DFT results

Sr₂SbSnP (space group P2₁/m)
functional: DFT (PBEsol)
remark: without LO-TO splitting
highest phonon wavenumber at q = 0 (without LO–TO splitting): 288 cm-1

MnFe₄PtNi₄ (space group P4mm)
functional: DFT (r2SCAN)
remark: doubtful; without LO-TO splitting
highest phonon wavenumber at q = 0 (without LO–TO splitting): 291 cm-1

Zr₂RhAu₆ (space group C2/m)
functional: PET-OMat-S (machine-learned potential)
remark: without LO-TO splitting
highest phonon wavenumber at q = 0 (without LO–TO splitting): 191 cm-1

BaCuSn₃ (space group I4mm)
functional: MACE-MPA-0 (machine-learned potential)
remark: without LO-TO splitting
highest phonon wavenumber at q = 0 (without LO–TO splitting): 165 cm-1